DFT results

Formula  Space group  Case  Functional  Remark  Result
Fe₃Co₈Pd  P2/m  -2% biaxial strain in the (010) plane  EAM (force field)  -  volume 11.5 Å3/atom
Pb2AlNbO6  P4/mmm  -  LDA  doubtful  one-third of the trace of the high-frequency dielectric tensor 7.156
Ge7Sn  Cm  -  GGA-PBEsol  -  formation energy from the elements 0.05 eV atom⁻¹
InAl₂Sb₃  P3m1  -  GGA-PBE  -  Debye temperature Θ_D from the average sound velocity 244.8 K
Ca₄SnBi  P4mm  -  PET-MAD-S 1.6 (machine-learned potential)  -  isotropic shear modulus μ (Hill approximation) 20.90 GPa; Hill Young's modulus E_H 50.79 GPa; second-order elastic constant C11 53.37 GPa; second-order elastic constant C12 8.51 GPa; second-order elastic constant C13 19.11 GPa; second-order elastic constant C33 75.07 GPa
MgZn₅S₃Se₃  Pm  -  GGA-PBEsol  -  effective mass of electrons 0.14 mₑ
MoReS₄  P6̄m2  -  GGA-PBEsol  -  magnetic moment 0.07 μB per atom
Sr₂PbO₃  Immm  -  GGA-PBE  -  mass density 6.533 g/cm^3; mean nearest-neighbour distance 2.329 Å; cell length a 3.540 Å; lattice parameter b 4.417 Å; cell parameter along the c axis 13.99 Å; avg. NN distance at the Pb site (4 neighbors) 2.312 Å
Pt₂Ru₂GeSi  R3m  -  LDA  -  density of electronic states g(E) within roughly 0.4 eV on either side of the Fermi level 0.747 states/eV per atom
BaSrHf2O6  Fm-3m  +1.6% biaxial strain in the (110) plane  MACE-MPA-0 (machine-learned potential)  -  total energy per atom referenced to zero strain 7.167 meV atom⁻¹; mean in-plane normal stress in the tension-positive convention 4.800 GPa
PbAl₂HfO₆  P4/mmm  -  GGA-PBEsol  -  formation energy from the elements -2.54 eV atom⁻¹
Pb₂Zn₂S₃Se  P3m1  on the lattice of Cd2Zn2S3Se  r²SCAN  -  m_h* (harmonic average over directions) 0.946 mₑ
MgCd₂ZnSe₄  I4̄  +1.2% biaxial strain in the (001) plane  GGA-PBE  -  cell length a 6.104 Å; cell parameter along the c axis 11.85 Å; mass density 4.742 g/cm^3; mean nearest-neighbour distance 2.560 Å; shortest center-to-vertex distance in the Mg coordination polyhedron 2.597 Å; largest Mg–ligand distance in the first coordination shell 2.597 Å
Sc₇InN₈  R3̄m  +2.25% shear strain between [0001] and [1-100]  GGA-PBE  -  theoretical band gap 0.20 eV
HfTaS₂Te₂  -  freestanding sheet, -0.5% biaxial strain in its plane  PBEsol+SOC  -  density of electronic states g(E) within roughly 0.2 eV on either side of the Fermi level 0.518 states/eV per atom
SrPbZr2O6  I-42m  -  PBE0@PBE  -  theoretical direct gap E_g,dir 5.590 eV